DFT results

DFT (PBEsol) gives a (116) slab of Ti-V-Tc compound TiVTc4 (space group P4/mmm) a γ_surf of 3.21 J/m^2.
DFT-LDA gives a (021) slab of yttrium germanide YGe3 (space group Cmcm) a γ_surf of 1.09 J/m^2.
r2SCAN meta-GGA predicts that a (101) slab of chalcopyrite-type CuPN2 (remark: may be polar) has a γ_surf of 1.77 J/m^2.
r2SCAN meta-GGA predicts that the (01-18) surface of Ti4In2B2C (space group R-3m) has a γ_surf of 2.09 J/m^2.
r²SCAN+rVV10 gives a (110) slab of C15 TaV2 a γ_surf of 3.20 J/m^2.
r2SCAN meta-GGA gives a (10-13) slab of yttrium magnesium silicide YMgSi (space group P63/mmc) (remark: perhaps lowered by a distortion) a γ_surf of 1.12 J/m^2.
r²SCAN+rVV10 predicts that the (0001) surface of BiSb3Te6 (space group R3m) has a γ_surf of 0.16 J/m^2.
r²SCAN+rVV10 gives a (21-30) slab of Nd-Sc-Bi compound Nd3ScBi5 (space group P63/mcm) a γ_surf of 0.82 J/m^2.
r²SCAN+rVV10 gives a (31-1) slab of MgBr2·6H2O (space group C2/m) a γ_surf of 0.25 J/m^2.
r2SCAN meta-GGA gives a (120) slab of Ti3P-type Ta3Ge a γ_surf of 2.45 J/m^2.
r2SCAN meta-GGA predicts that a (110) slab of double perovskite Sr2AlSbO6 has a γ_surf of 1.59 J/m^2.
r²SCAN+rVV10 gives a (01-13) slab of Nd4O5Se (space group P-3m1) a γ_surf of 1.16 J/m^2.
r2SCAN meta-GGA predicts that a (10-17) slab of Mg-Al compound MgAl3 (space group R-3m) has a γ_surf of 0.79 J/m^2.
r2SCAN meta-GGA predicts that a (010) slab of ordered BeGe0.5Si0.5N2 (space group Pmc21) has a γ_surf of 1.28 J/m^2.
r2SCAN meta-GGA predicts that the (0001) surface of BiSbTe4 (space group P3m1) has a γ_surf of 0.04 J/m^2.
r²SCAN+rVV10 predicts that a (100) slab of cristobalite-type BPO4 (space group I-4) (another termination) has a γ_surf of 2.43 J/m^2.
DFT (PBEsol) predicts that a (110) slab of Y-Au-Cd compound Y2Au6Cd (space group I4/mmm) has a γ_surf of 0.89 J/m^2.
r2SCAN meta-GGA gives the (11-20) surface of K2PdC2 (space group P-3m1) a γ_surf of 0.40 J/m^2.
r2SCAN meta-GGA gives a (116) slab of CuGaGeSiP4 (space group I-4) (remark: may be polar) a γ_surf of 1.11 J/m^2.
r²SCAN+rVV10 gives a (101) slab of rubidium copper selenide Rb3Cu5Se5 (space group C2221) a γ_surf of 0.30 J/m^2.
r2SCAN meta-GGA predicts that a (10-11) slab of iron aluminum silicide Fe8Al18Si5 (space group R-3) (spin-restricted) (remark: may be polar) has a γ_surf of 1.49 J/m^2.
r2SCAN meta-GGA predicts that a (301) slab of lead bismuth oxide PbBi12O20 (space group I23) has a γ_surf of 0.58 J/m^2.
r2SCAN meta-GGA predicts that a (201) slab of Ta-Nb-Al compound TaNb6Al (space group Pm-3) has a γ_surf of 2.46 J/m^2.
r²SCAN+rVV10 predicts that the (001) surface of KCdGaAs2 (space group Pnma) has a γ_surf of 0.56 J/m^2.
r2SCAN meta-GGA gives a (10-13) slab of 2H-GaAs a γ_surf of 0.79 J/m^2. Experimentally, GaAs (F-43m) has a surface energy of 0.76 J/m² ((110) face, fracture surface energy).
r2SCAN meta-GGA gives a (01-11) slab of strontium magnesium antimonide SrMg2Sb2 (space group P-3m1) a γ_surf of 0.44 J/m^2.
r²SCAN+rVV10 predicts that the (0001) surface of Sb4TeSe5 (space group R-3m) has a γ_surf of 0.16 J/m^2.
r2SCAN meta-GGA predicts that the (20-1) surface of Sr2RhCd (space group P21/m) has a γ_surf of 0.48 J/m^2.
DFT (PBEsol) gives the (111) surface of NiGa2 (space group Fm-3m) (no spin) a γ_surf of 1.27 J/m^2.
r2SCAN meta-GGA gives a (201) slab of Mn-Pd-Sn compound Mn2Pd5Sn (space group Pbam) a γ_surf of 1.35 J/m^2.
r2SCAN meta-GGA gives a (110) slab of U-Co compound UCo (space group I213) (spin-restricted) a γ_surf of 2.02 J/m^2.
r2SCAN meta-GGA gives the (110) surface of Zr4Pt2N (space group Fd-3m) a γ_surf of 2.18 J/m^2.